- Ca2PbH2 [I4/mmm]: r2SCAN volume 19.5 Å3/atom
- tetragonal Ru2Pd2Be3 [I4/mmm, #139]: r2SCAN mass per unit volume 9.26 g/cm3, atomization energy per atom 5.01 eV/atom, electronic DOS g(E_F) 0.47 per eV per atom
- orthorhombic Y2Al [Pnma, #62]: r2SCAN magnetic moment 0.00 μB/atom
- orthorhombic NbPtSi [Pnma, #62]: PBEsol, quasi-harmonic to first order PBEsol coefficient of linear thermal expansion (CLTE) at 300 K, averaged over the three axes 7.8 ppm/°C, PBEsol mean coefficient of linear thermal expansion (CLTE) between 300 and 1000 K 8.4 ppm/°C, mode-averaged Grüneisen parameter at 300 K calculated with the PBEsol functional 2.13, isochoric thermal pressure coefficient at 300 K calculated with the PBEsol functional 5.39 MPa/K
- hexagonal CaZnSn [P63mc, #186]: r2SCAN mass per unit volume 5.26 g/cm3, decomposition energy (negative if stable) -59 meV/atom, electronic DOS g(E_F) 0.08 per eV per atom
- rhombohedral AgCrTe2 [R3m, #160]: r2SCAN+rVV10 m_e* 1.20 mₑ
- tetragonal AcTc2Si2 [I4/mmm, #139]: PBEsol with the coupling to phonons Sommerfeld coefficient 24.74 mJ/(mol K²)
- trigonal Rb2KSc(BO3)2 [P-3m1, #164]: HSE06, of the electrons alone, at long wavelengths birefringence magnitude 0.118, refractive index (RI) 1.677
- hexagonal ScB3C3 [P6322, #182]: r2SCAN+rVV10 formation enthalpy -0.32 eV/atom
- hexagonal Ba2AlSi3 [P-6m2, #187]: r2SCAN mass per unit volume 4.00 g/cm3, decomposition energy (negative if stable) 25 meV/atom, atomization energy per atom 4.05 eV/atom, electronic DOS g(E_F) 0.45 per eV per atom
- tetragonal Cs2SbI5 [P4/mmm, #123]: r2SCAN volume 53.5 Å3/atom
- trigonal SnGe2O6 [P-31m, #162]: r2SCAN volume 10.1 Å3/atom
- orthorhombic YPS [Pnma, #62]: r2SCAN magnetic moment 0.00 μB/atom
- monoclinic sodium orthoantimonate [P2/c, #13]: r2SCAN high-frequency dielectric constant 3.01
- rhombohedral NaLi2AlF6 [R-3, #148]: r2SCAN+rVV10 formation enthalpy -3.46 eV/atom
- monoclinic bismuth tribromide [C2/m, #12]: r2SCAN+rVV10 mass per unit volume 5.28 g/cm3, decomposition energy (negative if stable) -320 meV/atom, atomization energy per atom 2.56 eV/atom [experiment: BiBr3 (P21/c): density = 5720 kg/m³ (298 K), cohesive energy = 1.96 eV per atom (heats of formation)]
- orthorhombic HgBN [Pma2, #28]: r2SCAN+rVV10 formation enthalpy -0.88 eV/atom
- tetragonal CoPdBe2 [P4/mmm, #123]: r2SCAN volume 9.8 Å3/atom
- tetragonal Ba4PtP2 [P4/mmm, #123]: PBEsol formation enthalpy -0.88 eV/atom
- orthorhombic Li3BiS3 [Pmn21, #31]: r2SCAN+rVV10 m_e* 0.31 mₑ
- monoclinic bismuth trioxide: r2SCAN, of the electrons alone, at long wavelengths refractive index (RI) 2.430, birefringence magnitude 0.161 [experiment: refractive index = 2.45 (at 589 nm)]
- tetragonal TiMo2 [I4/mmm, #139]: anisotropic Eliashberg theory in PBEsol superconducting transition temperature from anisotropic Eliashberg theory 0.0 K
- monoclinic Ra2IBrF2 [P21/m, #11]: r2SCAN formation enthalpy -3.24 eV/atom
- triclinic Lu2Zr3O9 [P1, #1]: r2SCAN volume 12.3 Å3/atom